BaScSiF [P4/nmm, #129] | HSE06 | lowest Γ-point phonon frequency excluding acoustic modes (imaginary reported as negative) 61.35 cm⁻¹
CuCd₂AlSe₄ [I-42m, #121] | PET-OMat-S (machine-learned potential) | V/N 25.8 Å^3/atom
Ba2ZnCu [P4/mmm], on the lattice of Ba2AuCu | r2SCAN | average nearest-neighbor distance 3.415 Å | mean bond length between the Zn site and its 8 nearest neighbours 3.461 Å
Ru3Ni [P-6m2] | PBEsol | electrical resistivity at 300 K 10.5 micro-ohm cm
TiMoCN [P4mm] | LDA | density of states within about 0.2 eV of the Fermi energy 0.550 states/eV per atom
LaYCu₂In₆ [Amm2, #38] | r2SCAN | average nearest-neighbor distance around Y (CN = 16) 3.535 Å
ScAg₄ [I4/m, #87] | PBEsol | calculated band gap 0.00 eV
MoRuSi [I4mm, #107] | r2SCAN | ab-plane ρ × λ 8.612 10⁻¹⁶ Ω m² | product of resistivity and electron mean free path along the c direction 18.26 10⁻¹⁶ Ω m²
TiCu₃ [Fm-3m, #225] | HSE12s | V/N 13.0 Å^3/atom
zinc-blende indium mononitride, +0.8% biaxial strain in the (001) plane | PBEsol on HSE06 bands + spin-orbit coupling (remark: doubtful) | 300 K hole mobility in the direction normal to the strained plane 160.3 cm²/(V s) [measured: unstrained InN (wurtzite, P63mc): hole mobility = 30 cm²/(V s) (300 K)]
SnCd₃SSe₃ [R3m, #160] | LDA | density of states within about 0.2 eV of the Fermi energy 0.136 states/eV per atom
Sr₂BiTaO₆ [C2/m, #12] | r2SCAN | average electron effective mass 0.50 m0